1T-titanium(IV) telluride (P-3m1) / Ziman's formula (on r2SCAN's electron-phonon coupling, with PBEsol's spin-orbit correction) / temperature coefficient of the phonon-limited resistivity at 300 K (r2SCAN, with any spin-orbit correction) 0.354 % per K
rhombohedral Lu3BN (R-3m), spin-orbit: if heavy / Eliashberg theory (on r2SCAN's linear response, with PBEsol's spin-orbit correction) / intrinsic coherence length ξ0 (r²SCAN, SOC-corrected where applicable) 995 nm / λ⟨ω²⟩ (r2SCAN, with any SOC correction) 466 meV²
tetragonal ordered Cd0.5Zn0.5Ge0.5Si0.5As2 (I-4) / r2SCAN / ΔEf -0.21 eV/atom
cubic InNiZrLi (F-43m), temperature: 600, bands: hse06, carriers: holes, doping: 19 / AMSET without the carriers' screening of phonons (r2SCAN's bands fitted to HSE06's, with spin-orbit coupling) / Seebeck coefficient calculated with AMSET at 600 K and a hole concentration of 10¹⁹ cm⁻³ 521 μV/K / p-type PF_max (AMSET, 600 K) 90.1 μW/(cm K²) / p-type PF_max (AMSET, best axis, 600 K) 90.1 μW/(cm K²) / ratio of the maximum p-type power factor along the best axis to the worst-axis power factor at the same carrier concentration (AMSET, 600 K) 1.0 / p-type zT_max at 600 K for an assumed κ_lat 2.34
cubic NiMg3O4 (Pm-3m), temperature: 300 / Boltzmann equation in PET-OMat, on a structure that the potential relaxed and DFT didn't / relative coherence contribution to the lattice thermal conductivity at 300 K (BTE, machine-learned potential) 2.00 % / MLIP-BTE ratio of four-phonon to total scattering for heat-conducting modes at T = 300 K 7.0 % / MLIP-BTE mean free path Λ50 at 50% thermal conductivity accumulation at 300 K 98.1 nm / κ_lat (a axis, 300 K, MLIP-BTE) 26.98 W m⁻¹ K⁻¹ / phononic thermal conductivity κph parallel to the crystallographic b axis at 300 K from the BTE with a machine learning potential (MLP) 26.98 W m⁻¹ K⁻¹ / κL,c(300 K) from MLIP + phonon BTE 26.98 W m⁻¹ K⁻¹
trigonal Ga2As2HBr (P3m1) / r2SCAN / computed Kane energy EP of the lowest direct interband transition 4.02 eV
trigonal ScSrNaBr6 (P-31c) / HSE06 / computed band gap 4.56 eV
Be2Si6H11 (P-1) / r2SCAN / ΔEf 0.01 eV/atom